Computed values

orthorhombic La₃Ti₄O₁₂ [Pmm2, #25] | r²SCAN | net magnetic moment: 0.00 μB per atom
tetragonal Ti₂Fe [I4/mcm, #140] | r²SCAN | net magnetic moment: 0.23 μB per atom
NdMg3Pt2 [P6/mmm] | r²SCAN (remark: 4f moments left out) | net magnetic moment: 0.00 μB per atom
trigonal TiTa₂VC₂ [P3m1, #156] | r²SCAN (remark: the magnetic order is undecided) | net magnetic moment: 0.06 μB per atom
trigonal Y₂O₂(O₂) [P31m, #157] | r²SCAN | net magnetic moment: 0.00 μB per atom
gamma-Ni₂SiO₄ | r²SCAN | net magnetic moment: 0.00 μB per atom
cubic Ga₈As₇N [F-43m, #216] | r²SCAN | net magnetic moment: 0.00 μB per atom
hexagonal ZrO [P-62m, #189] | r²SCAN | net magnetic moment: 0.00 μB per atom
MgZr3N [Pm-3m] | BEEF-vdW | net magnetic moment: 0.00 μB per atom
hexagonal Hf₆CoGeSb [P-6, #174] | r²SCAN | net magnetic moment: 0.00 μB per atom
monoclinic Ca₂PbHfO₆ [P2₁/m, #11] | GGA-PBEsol | net magnetic moment: 0.00 μB per atom
tetragonal Cu₂Mg₃S₄ [P4₂/nmc, #137] | r²SCAN | net magnetic moment: 0.00 μB per atom